crystal, symmetry, functional, remark, heat of formation [eV per atom]
Ta3ZrW2C3, P3m1, RPA@r²SCAN, -, -0.47
Al2NiTi2, "R3m, no. 160", SevenNet-0 (machine-learned potential), -, -0.28
Sn5In7, "Pmm2, no. 25", HSE06, doubtful: it includes the strain energy of another functional's geometry, 0.07
Rh3MnSc2, "P-3m1, no. 164", mBEEF, doubtful: it includes the strain energy of another functional's geometry, -0.93